Simulation summary

trigonal TiCo$_{5}$Bi in P$\bar{3}$ by r²SCAN → formation energy -0.04 eV/atom
monoclinic ZnAl$_{2}$GeSe$_{6}$ in P2 by r2SCAN+rVV10 → density 4.51 g/cm³, energy above competing phases 9 meV/atom, cohesive energy 3.71 eV/atom
orthorhombic Mn$_{3}$Pb in Cmcm by r²SCAN → shear modulus 29 GPa, Young's modulus 76 GPa
monoclinic BPF$_{6}$ in Cm by r2SCAN+rVV10 → density 2.15 g/cm³, energy above competing phases 185 meV/atom, cohesive energy 4.49 eV/atom
monoclinic BaLaFeMoO$_{6}$ in P2$_{1}$/m, transition: Néel by r2SCAN+U fit to orders → mean-field Néel temperature by the fit to orders 451 K, Curie-Weiss temperature by the fit to orders -467 K, magnon bandwidth by the fit to orders 92 meV, magnon speed by the fit to orders 27.3 km/s
hexagonal BaAgP in P$\bar{6}$m2 by HSEsol → calculated band gap 0.59 eV
Sr2LaScO5 in P212121 by r²SCAN → calculated least direct gap 4.04 eV
Li2Au5Al in Pbam, (010) surface by r²SCAN → surface energy 0.99 J/m2
monoclinic Sr$_{2}$Y$_{2}$Se$_{5}$ in C2/m by r²SCAN → formation energy -2.27 eV/atom
monoclinic Co$_{2}$Au$_{2}$O$_{5}$ in C2/m by r2SCAN+U → formation energy -0.65 eV/atom
Mn2HfSe4 in P21/m by r2SCAN+rVV10 → calculated band gap 0.39 eV
CrAl15C12 in R3m, double counting: fixed, bands: r2scan, kelvin: 600 by r2SCAN+DMFT at 600 K with a fixed double counting, paramagnetic → paramagnet's gap by DMFT 0.0 eV, paramagnet's largest lasting local moment along one axis by DMFT 2.29 μB, largest instantaneous local moment along one axis by DMFT 2.72 μB